1. TiMoN (Imma, orthorhombic): DFT (PBEsol) formation enthalpy -0.98 eV atom⁻¹
2. Mo<sub>3</sub>ReTe<sub>8</sub> (Pmm2, orthorhombic): r2SCAN meta-GGA (remark: doubtful: it includes the strain energy of another functional's geometry) formation enthalpy -0.18 eV atom⁻¹